Simulation summary

ordered Hf0.5Zr0.5V5 in C2/m, no. 12 was studied in r²SCAN, where its shortest Zr–X distance (X in the first shell) equals 2.726 Å and its d_max from Zr to its first coordination shell equals 3.123 Å. Within rVV10, S2Se4TiZr2 in C2/m, no. 12 is found to have a shortest Zr–X distance (X in the first shell) of 2.571 Å and a d_max from Zr to its first coordination shell of 2.719 Å. Co2LaSi2Zr in P-3m1, no. 164 (-3% biaxial strain in the (0001) plane, other dimensions held) was studied in r²SCAN (remark: doubtful: two programs disagree under PBEsol), where its shortest Zr–X distance (X in the first shell) equals 2.611 Å.